Computed values

Compound & Space group & Case & Theory & z component of the instantaneous local moment in frontier-band DMFT [Bohr magnetons] \\
\hline
NbSrSe3 & Pnma & bands: r2scan, kelvin: 600 & r²SCAN+DMFT on the frontier bands at 600 K & 1 \\
Sr$_{7}$Ta$_{4}$V$_{2}$O$_{21}$ & R32 & u: 4.2, j: 0.47, bands: r2scan, kelvin: 600 & r²SCAN+DMFT on the frontier bands at 600 K with U = 4.2 eV and J = 0.47 eV & 1 \\